Computed values

[DFT-PBE] BCo2LaP in No. 63: a-axis lattice constant = 3.956 Å, lattice constant b = 10.65 Å, unit-cell edge length c = 6.771 Å
[DFT-PBEsol] PtS4V in No. 10, under 6 GPa: a-axis lattice constant = 4.850 Å, lattice constant b = 3.337 Å, unit-cell edge length c = 5.883 Å, density ρ = 6.527 g/cm^3, mean nearest-neighbour distance = 2.339 Å, mean distance d_avg of the 3 nearest atoms from the S site = 2.354 Å
[DFT-PBEsol] Al2InO6Sc in No. 164: a-axis lattice constant = 3.240 Å, unit-cell edge length c = 11.70 Å, density ρ = 4.836 g/cm^3, mean nearest-neighbour distance = 1.925 Å
[DFT (LDA)] MnO6RbV in No. 74: a-axis lattice constant = 6.719 Å, lattice constant b = 6.891 Å, unit-cell edge length c = 9.619 Å, density ρ = 4.286 g/cm^3, mean nearest-neighbour distance = 1.923 Å, minimum first-shell distance around Mn = 1.774 Å
[DFT-PBE] Au2BaO4Pb in No. 12, biaxially strained by -0.75% in the (001) plane: a-axis lattice constant = 12.34 Å, lattice constant b = 3.777 Å, unit-cell edge length c = 6.981 Å, density ρ = 8.297 g/cm^3, mean nearest-neighbour distance = 2.103 Å, minimum first-shell distance around Ba = 2.643 Å
[DFT-PBE] CGeSi2 in No. 156, biaxially strained by +1.6% in the (11-20) plane: a-axis lattice constant = 3.511 Å, unit-cell edge length c = 11.99 Å, density ρ = 3.705 g/cm^3, mean nearest-neighbour distance = 2.078 Å, minimum first-shell distance around C = 1.916 Å, d_max from C to its first coordination shell = 2.124 Å
[DFT-PBEsol] BiNa6Sb in No. 187, uniaxial strain ∥ [0001]: +2%: a-axis lattice constant = 5.350 Å, unit-cell edge length c = 9.721 Å, density ρ = 3.229 g/cm^3, mean nearest-neighbour distance = 3.148 Å, minimum first-shell distance around Bi = 3.089 Å, d_max from Bi to its first coordination shell = 3.503 Å
[r2SCAN+D3(BJ)] BrMoTe4 in No. 2: a-axis lattice constant = 6.845 Å, lattice constant b = 7.875 Å, unit-cell edge length c = 7.925 Å, density ρ = 6.248 g/cm^3, mean nearest-neighbour distance = 2.757 Å, minimum first-shell distance around Br = 2.959 Å
[DFT-r2SCAN] InGa5N6 in P3m1: a-axis lattice constant = 3.244 Å, unit-cell edge length c = 15.94 Å, density ρ = 6.260 g/cm^3, mean nearest-neighbour distance = 1.961 Å, minimum first-shell distance around In = 2.075 Å, d_max from In to its first coordination shell = 2.180 Å
[DFT-r2SCAN] LaNi2Sn2 in No. 139, under 2 GPa: a-axis lattice constant = 4.439 Å, unit-cell edge length c = 10.36 Å, density ρ = 8.030 g/cm^3, mean nearest-neighbour distance = 2.682 Å, minimum first-shell distance around Sn = 2.500 Å, d_max from Sn to its first coordination shell = 2.500 Å [measured: LaNi2Sn2 (CeAl2Ga2 type, I4/mmm) at ambient pressure: a = 4.461, c = 10.19 Å]
[DFT-PBE] Ga2SSe in No. 31, under 2 GPa: a-axis lattice constant = 3.759 Å, lattice constant b = 4.717 Å, unit-cell edge length c = 9.847 Å, density ρ = 4.764 g/cm^3, mean nearest-neighbour distance = 2.384 Å, mean distance d_avg of the 4 nearest atoms from the Ga site = 2.441 Å
[DFT-PBE] CdLi2SiTe4 in No. 82: a-axis lattice constant = 6.463 Å, unit-cell edge length c = 12.15 Å, density ρ = 4.350 g/cm^3, mean nearest-neighbour distance = 2.647 Å